Simulation summary

| formula | space group | method | mean atomic volume [A^3/atom] |
|---|---|---|---|
| BaCa3Os6Si6 | No. 99 | r²SCAN | 20 |
| GdHf7HO15 | No. 1 | r²SCAN | 12 |
| K6Bi2O | No. 12 | r²SCAN+rVV10 | 35 |
| TaFeAl | Imma | r²SCAN | 14 |